With LDA, we obtain for Y6InGaN8 (C2/m) a harmonic mean of the directional hole effective masses of 0.619 mₑ. With MACE-MPA-0 (machine-learned potential), we obtain for CoNi$_6$Cu (P4/mmm) a B$_0$ of 197 GPa. With PBEsol, we obtain for ordered Hf$_{0.25}$Zr$_{0.75}$O$_2$ (C222) an enthalpy of formation of -3.5 eV per atom. Calculations on beta-tin monosulfide with rev-vdW-DF2 yield a density of 5.190 g/cm³, an avg. NN distance r$_{NN}$ of 2.604 Å, a length of lattice vector a of 4.085 Å, a cell length b of 11.52 Å, a unit-cell parameter c of 4.102 Å and a S-site bond length averaged over the 5 nearest neighbours of 2.847 Å. As measured, SnS (Pnma) has a density of 5.08 g/cm³ (288 to 298 K).